DFT results

Task: estimate the r2SCAN result for Cu1 Rh1 Zn3 in No. 63.
Answer: formation energy -0.3 eV per atom

Q: What does r2SCAN+rVV10 give for Cd1 Ge1 Na2 Se4 in No. 5?
A: The formation energy is -0.8 eV per atom.